Calculated properties

With DFT (r2SCAN), we obtain for BaP3 in #12 a C46 of 3.1 GPa.

Calculations on TiIr7 in #225 with DFT (r2SCAN) yield a C11 of 572 GPa, a C12 of 236 GPa and a C44 of 274 GPa.

With DFT (r2SCAN), we obtain for La3Zn4Sn2 in C2/m a C11 of 108 GPa, a C12 of 45.5 GPa, a C13 of 24.0 GPa, a C22 of 122 GPa, a C23 of 43.8 GPa and a C33 of 122 GPa.

Calculations on MnPS4 in #12 with r2SCAN+rVV10 yield a C46 of -28.3 GPa.

Calculations on PbFCl-type NdOCl with DFT (r2SCAN) yield a C11 of 156 GPa, a C12 of 53.0 GPa, a C13 of 61.6 GPa, a C33 of 103 GPa, a C44 of 33.9 GPa and a C66 of 61.5 GPa.

With DFT (r2SCAN), we obtain for Li4P4O8N4H4·4H2O in #2 a C24 of -6.8 GPa, a C25 of -1.6 GPa, a C26 of 8.8 GPa, a C34 of -4.1 GPa, a C35 of 2.3 GPa and a C36 of -1.4 GPa.

With r2SCAN+U, we obtain for MnCr2TaO8 in #65 a C44 of 128 GPa, a C55 of 109 GPa and a C66 of 43.9 GPa.

Calculations on Rh3AgZn4 in #123 with DFT (r2SCAN) yield a C11 of 288 GPa, a C12 of 88.8 GPa, a C13 of 141 GPa, a C33 of 228 GPa, a C44 of 97.4 GPa and a C66 of 50.1 GPa.

With DFT (r2SCAN), we obtain for BaCl2·2H2O in #14 a C46 of 0.2 GPa.

With r2SCAN+rVV10, we obtain for CuAlCOCl4 in #2 a C11 of 42.2 GPa, a C12 of 5.5 GPa, a C13 of 3.6 GPa, a C22 of 21.2 GPa, a C23 of 7.1 GPa and a C33 of 22.4 GPa.

Calculations on In2SbP in #8 with r2SCAN+rVV10 yield a C11 of 104 GPa, a C12 of 28.8 GPa, a C13 of 36.8 GPa, a C22 of 98.5 GPa, a C23 of 41.1 GPa and a C33 of 91.0 GPa.

Calculations on Y6ScIn2 in C2/m with DFT (r2SCAN) yield a C44 of 35.2 GPa, a C55 of 27.2 GPa, a C66 of 39.1 GPa, a C15 of -10.4 GPa, a C25 of 5.0 GPa and a C35 of 7.6 GPa.

Calculations on NbPtGe in Pnma with DFT (r2SCAN) yield a C44 of 65.9 GPa, a C55 of 57.6 GPa and a C66 of 57.4 GPa.

With DFT (r2SCAN), we obtain for Na5ErMo4O16 in #88 a C16 of -7.5 GPa.

With DFT (r2SCAN), we obtain for ScZrFe2Ge2C in #8 a C11 of 260 GPa, a C12 of 97.5 GPa, a C13 of 64.0 GPa, a C22 of 227 GPa, a C23 of 114 GPa and a C33 of 210 GPa.

With r2SCAN+rVV10, we obtain for Zr2Se3S in #31 a C11 of 120 GPa, a C12 of 25.8 GPa, a C13 of 8.8 GPa, a C22 of 120 GPa, a C23 of 8.9 GPa and a C33 of 34.4 GPa.

With r2SCAN+rVV10, we obtain for AgAuTe in #12 a C11 of 68.6 GPa, a C12 of 27.2 GPa, a C13 of 35.0 GPa, a C22 of 46.7 GPa, a C23 of 47.9 GPa and a C33 of 89.0 GPa.

Calculations on ZrAg3 in Pmmn with DFT (r2SCAN) yield a C11 of 208 GPa, a C12 of 78.1 GPa, a C13 of 69.7 GPa, a C22 of 166 GPa, a C23 of 110 GPa and a C33 of 189 GPa.

With r2SCAN+rVV10, we obtain for Ag2In2TeSe3 in C2 a C46 of -0.8 GPa.

With DFT (r2SCAN), we obtain for Ti2Bi3Sb in Fmm2 a C11 of 126 GPa, a C12 of 45.3 GPa, a C13 of 45.1 GPa, a C22 of 151 GPa, a C23 of 39.6 GPa and a C33 of 146 GPa.

With DFT (r2SCAN), we obtain for AgMg(SO4)2 in #2 a C24 of -3.2 GPa, a C25 of 5.9 GPa, a C26 of -22.9 GPa, a C34 of 13.7 GPa, a C35 of 2.0 GPa and a C36 of -9.5 GPa.

With r2SCAN+rVV10, we obtain for C14H14CuN8O12 in #2 a C11 of 28.2 GPa, a C12 of 15.3 GPa, a C13 of 14.1 GPa, a C22 of 58.9 GPa, a C23 of 28.0 GPa and a C33 of 53.6 GPa.

With r2SCAN+rVV10, we obtain for Sr4SiP4 in P42/nmc a C11 of 94.1 GPa, a C12 of 40.9 GPa, a C13 of 28.5 GPa, a C33 of 96.0 GPa, a C44 of 29.4 GPa and a C66 of 46.3 GPa.

Calculations on Ni3Sb2Se2 in C2/m with DFT (r2SCAN) yield a C46 of 1.1 GPa.

With DFT (r2SCAN), we obtain for Sc4HfZr in #15 a C11 of 140 GPa, a C12 of 35.4 GPa, a C13 of 34.4 GPa, a C22 of 116 GPa, a C23 of 41.4 GPa and a C33 of 128 GPa.

With DFT (r2SCAN), we obtain for CaNi5B2 in #71 a C44 of 58.1 GPa, a C55 of 142 GPa and a C66 of 103 GPa.

With DFT (r2SCAN), we obtain for Au5Si in #1 a C45 of 4.3 GPa, a C46 of -1.6 GPa and a C56 of 2.5 GPa.

Calculations on Zr6OS in #148 with DFT (r2SCAN) yield a C11 of 195 GPa, a C12 of 92.8 GPa, a C13 of 85.0 GPa, a C33 of 187 GPa, a C44 of 61.4 GPa and a C14 of -24.7 GPa.

Calculations on TiVF6 in #148 with r2SCAN+U yield a C11 of 48.2 GPa, a C12 of -26.9 GPa, a C13 of 14.7 GPa, a C33 of 70.7 GPa, a C44 of 43.3 GPa and a C14 of -23.6 GPa.

Calculations on BaZnSn3 in #107 with DFT (r2SCAN) yield a C11 of 63.4 GPa, a C12 of 51.7 GPa, a C13 of 26.3 GPa, a C33 of 78.7 GPa, a C44 of 26.0 GPa and a C66 of 12.3 GPa.

With r2SCAN+rVV10, we obtain for Ba2MgSe3 in #62 a C11 of 62.5 GPa, a C12 of 30.8 GPa, a C13 of 26.9 GPa, a C22 of 76.1 GPa, a C23 of 24.9 GPa and a C33 of 69.6 GPa.

Calculations on ScMo2O6 in #4 with r2SCAN+U yield a C44 of 130 GPa, a C55 of 85.7 GPa, a C66 of 172 GPa, a C15 of 34.4 GPa, a C25 of -12.0 GPa and a C35 of 17.7 GPa.